Q: What does r2SCAN give for sulfur on the oxygen site (S_O) in alpha-quartz SiO2 (space group P3_221) (charge +1, C1 symmetry, atom: the defect's S, with 2 Si as neighbours)?
A: The bond angle Si-S-Si is 113 degrees.